Computed values

TaVGe (space group Pnma)
functional: r2SCAN
n(Ta 5d) per atom summed over filled states: 4.1
DOS-weighted average of E − E_F over occupied Ta 5d states: -2.75 eV
n(V 3d) per atom summed over filled states: 4.0
DOS-weighted average of E − E_F over occupied V 3d states: -1.91 eV
n(Ge 4s) per atom summed over filled states: 1.3
DOS-weighted average of E − E_F over occupied Ge 4s states: -10.13 eV

Sr₂NAt (space group #166)
functional: r²SCAN+rVV10
n(N 2p) per atom summed over filled states: 4.8
centroid of the occupied N 2p PDOS (E_VBM = 0): -0.35 eV
n(At 6p) per atom summed over filled states: 5.7
centroid of the occupied At 6p PDOS (E_VBM = 0): -2.90 eV

AlPtIrMn (space group #119)
functional: r2SCAN
n(Al 3p) per atom summed over filled states: 2.4
DOS-weighted average of E − E_F over occupied Al 3p states: -4.63 eV

ScCuSrTe₂S (space group #63)
functional: r2SCAN
n(Te 5p) per atom summed over filled states: 4.9
centroid of the occupied Te 5p PDOS (E_VBM = 0): -2.65 eV
n(S 3p) per atom summed over filled states: 5.1
centroid of the occupied S 3p PDOS (E_VBM = 0): -3.87 eV

C₁₄H₈CuN₆O₂ (space group #2)
functional: r²SCAN+rVV10
n(Cu 3d) per atom summed over filled states: 9.3
centroid of the occupied Cu 3d PDOS (E_VBM = 0): -2.80 eV
n(C 2p) per atom summed over filled states: 2.5
centroid of the occupied C 2p PDOS (E_VBM = 0): -5.70 eV
n(O 2p) per atom summed over filled states: 4.4
centroid of the occupied O 2p PDOS (E_VBM = 0): -4.32 eV

HfYCa₂As₄ (space group #10)
functional: r2SCAN
n(Y 4d) per atom summed over filled states: 2.0
n(Hf 5d) per atom summed over filled states: 2.7
n(As 4s) per atom summed over filled states: 1.6
DOS-weighted average of E − E_F over occupied As 4s states: -9.83 eV
n(As 4p) per atom summed over filled states: 4.2
DOS-weighted average of E − E_F over occupied As 4p states: -1.68 eV

Zr2V4Al3N3 (space group C2/c)
functional: r2SCAN
n(N 2p) per atom summed over filled states: 4.1
DOS-weighted average of E − E_F over occupied N 2p states: -5.91 eV

Np(IO3)4 (space group P42/n)
functional: r²SCAN+rVV10
n(Np 6d) per atom summed over filled states: 1.3
centroid of the occupied Np 6d PDOS (E_VBM = 0): -4.81 eV
n(Np 5f) per atom summed over filled states: 3.7
centroid of the occupied Np 5f PDOS (E_VBM = 0): -0.60 eV
n(I 5p) per atom summed over filled states: 2.2
centroid of the occupied I 5p PDOS (E_VBM = 0): -5.99 eV